Simulation summary

At the scalar-relativistic LDA level, the palladium–xenon neutral-atom pair in isolation (lowest electronic state found, relative to the separated-atom limit) (remark: not checked against measurements) shows an interatomic potential at 2.4 Å of -1.069 eV.

According to scalar-relativistic MP2, an isolated pair of neutral V and Kr atoms (lowest electronic state found, relative to the separate atoms) (remark: not checked against measurements; less sure, as one determinant describes the pair poorly) has an interatomic potential at 1.5 Å of 17.21 eV.

According to scalar-relativistic PBE0, the arsenic–cadmium neutral-atom pair in isolation (lowest electronic state found, relative to the separated-atom limit) (remark: not checked against measurements) has an interatomic potential at 0.3 Å of 9667.9 eV, an interatomic potential at 0.35 Å of 6492.1 eV, an interatomic potential at 0.4 Å of 4580.1 eV, an interatomic potential at 0.45 Å of 3259.0 eV, an interatomic potential at 0.5 Å of 2319.6 eV and an interatomic potential at 0.6 Å of 1268.7 eV.

At the scalar-relativistic ωB97M-V level, the beryllium–hafnium neutral-atom pair in isolation (lowest electronic state found, relative to the separated-atom limit) (remark: not checked against measurements; lacks spin-orbit coupling, which matters here) shows an interatomic potential at 0.7 Å of 156.5 eV, an interatomic potential at 0.8 Å of 96.10 eV, an interatomic potential at 0.9 Å of 59.39 eV, an interatomic potential at 1 Å of 36.94 eV, an interatomic potential at 1.1 Å of 23.31 eV and an interatomic potential at 1.2 Å of 15.10 eV.